Computed values

Li2Pt3Si (space group R-3m)
functional: HSE06
calculated band gap E<sub>g</sub>: 0.0 eV

YGe64 (space group P-43m), interstitial Co
functional: r2SCAN
remark: with one Ge atom pushed out of its site, with the framework broken
binding energy of an extra cobalt atom to the host lattice: -0.76 eV

barium thorium oxide (space group Pnma)
functional: r2SCAN
theoretical density: 7.58 g/cm^3
energy above the convex hull of competing phases: 10 meV per atom
cohesion energy: 6.93 eV per atom
experimental value: BaThO3 (phase not stated): density 7.66 g/cm³ (given as specific gravity)

CaPtCu4 (space group Cmmm), slab: large
functional: RPBE
remark: −3.98 eV and −3.21 eV on other faces
E<sub>ads</sub>(O) − E<sub>ads</sub>(OOH) (RPBE): -4.91 eV

Sn<sub>2</sub>Ti<sub>5</sub>N<sub>3</sub> (space group R-3m)
functional: r²SCAN+rVV10
K<sub>0</sub>: 172 GPa

HfGeO4 (space group I41/a)
functional: r2SCAN
theoretical density: 8.45 g/cm^3
energy above the convex hull of competing phases: -14 meV per atom
cohesion energy: 6.42 eV per atom

olivine-type magnesium thioaluminate
functional: r2SCAN
K<sub>0</sub>: 71 GPa

Mg6TiO8 (space group Fm-3m)
functional: HSE06
magnetic moment: 0.0 μB/atom